Calculated properties

Crystal	Symmetry	Theory	Minimum optical phonon frequency ω_min at the Γ point (imaginary modes negative) [1/cm]
Ba4N2FBr	R-3m	hybrid DFT (HSE06)	25.07
caesium azide	R-3m	HSEsol	101.0